Simulation summary

1. As1 Ga1, silicon in an interstitial position, in the lowest form on its migration path: PBEsol (remark: a rival form or path lies close; the same calculation in r2SCAN missed its lab check) P_min (q = 0), lowest principal value of the elastic dipole tensor Pij (P > 0 for expansion) 5.9 eV, P2 (q = 0), elastic dipole tensor eigenvalue with P1 ≤ P2 ≤ P3 (positive for expansion) 8.3 eV, elastic dipole tensor, max. principal value (q = 0, > 0 for expansion) 17.9 eV
2. H-terminated Ge(111) (one H per surface Ge atom), etch step (*Ge)SiH(OH)2 + HCl(g) → *GeH + SiHCl(OH)2(g) (HCl breaking the last Si-Ge back bond), 1.25 nm² cell: r²SCAN+rVV10 (remark: its k-points omit Γ, so the gap may be too wide) lowest unoccupied orbital energy ε_LUMO of the slab relative to E_vac (post-step, any volatile product removed) -3.20 eV
3. C on O's site with added H near the interface of amorphous SiO2 on amorphous InGaZnO4, 4.0 Å into the amorphous InGaZnO4 from interface 1: HISS (remark: one site in one model; a metastable level in HSE06; the passivant doesn't stay bonded at the defect; includes a wider rearrangement of the stack; an unsure charge correction; its depth differs with its charge; the same calculation in HSE06 missed its lab check) ε(+6/+5) − E_VBM, a-InGaZnO₄ 1.18 eV
4. Bi1 Sb1 Te3 (P2/m, no. 10), erbium at the antimony position, an ordered alloy: DD-RSH-CAM (remark: this method missed its lab check) only stable charge state 0.00 e
5. an O vacancy near the interface of amorphous HfO2 on monolayer WS2, 4.3 Å into the amorphous HfO2 from interface 2, at a site bonded to 4 Hf: HSE06+D3(BJ) (remark: one site in one model) net spin magnetic moment in charge state +2 0.00 Bohr magnetons, shortest Hf-Hf distance across the vacancy in charge state +2 3.41 Å
6. otherwise clean (2×1)-Si(001) with a lone Ge atom right below the active site, reaction SiH3* → SiH2* + H* (decomposition of an adsorbed fragment; the group's H moves to a surface Si atom that is three or more bonds from its site) at the two atoms of one dimer (Si-SiH3 and Si-H), 2.36 nm² cell: HSE06-D3(BJ)//r²SCAN+rVV10 (remark: r2SCAN+rVV10 missed its lab check on barriers; a bare dimer is flat rather than buckled in some state; a spin crossing wasn't calculated; a structure isn't fully relaxed) E_act 1.03 eV, reverse barrier 0.42 eV
7. O4 Si1 Zr1 (I4₁/amd, no. 141), complex formed by a zirconium vacancy and fluorine at the oxygen position, charge 0, spin 1/2, about C1 symmetry, nucleus: O with 1 Si at 1.63 Å and 2 Zr at 2.13 to 2.29 Å, 2.84 Å from the atom with the most spin: r²SCAN on HSE06 geometries (remark: this charge is never the stable one; the sign means little, as η is near 1) nuclear quadrupole coupling constant of ¹⁷O 2.68 MHz
8. a-InGaZnO (In:Ga:Zn = 1:4:1), O atom (bonded to 2 In and 1 Ga at 1.81 to 2.23 Å), defect-free, quenched sample 3: HSE06 on r²SCAN geometries (remark: such values missed their lab check; a learned potential made the glass) C_Q (e²qQ/h) of ¹⁷O 5.70 MHz
9. rutile-phase TiO₂ containing 1 Gd in place of Ti and 1 F in place of O per 16 formula units, lowest arrangement found, stress-free, space group Cm, the ideal rutile cell's axes a ≤ b: PBEsol on r²SCAN+rVV10 geometries (remark: this method missed its lab check; the rutile cell can't hold a distortion that may lower it) high-frequency dielectric constant along a 6.69, ion-clamped dielectric constant along b 6.76, high-frequency dielectric constant along c 7.84
10. bilayer of H-WSTe (S-W-Te from the bottom) in AbA CbC stacking, sites lettered from the bottom, anions in capitals: rev-vdW-DF2 (remark: not checked against measurements) valence band edge Ev relative to the vacuum above the top surface -3.418 eV, conduction band minimum relative to the top vacuum level -3.264 eV
11. C1 Ta1 (Fm3̄m, no. 225), vacancy-mediated cadmium diffusion, on Ta's site, paired with a vacancy of Ta, rich limits set by the pure elements or spontaneous vacancies, ignoring other compounds: r2SCAN (remark: this method missed its lab check; an upper bound; diffusion in real samples may be far faster) diffusion activation energy at the equilibrium vacancy concentration under Ta-rich conditions 7.83 eV, diffusion activation energy at the equilibrium vacancy concentration under C-rich conditions 7.20 eV
12. Ti-O bond breaking by HF(aq) plus H₃O⁺(aq) in TiO₂ modeled as a Ti(OH)₃-OTi(OH)₃ cluster, 3 further explicit waters, etchant at 1 mol/L, its parts already together, a path on which the metal first binds the new group: PBE0-D3(BJ)/SMD//B3LYP-D4 (remark: this method missed its lab check; no saddle was found, so a constrained structure stands in for it; includes the metal's uptake of water; the metal may hold too few waters; forms with a further bridge, which can be much lower, were left out) Gibbs free energy change ΔG on going from the separated reactants to the second TS (Ti–O scission) at 25 °C -4.1 kJ mol⁻¹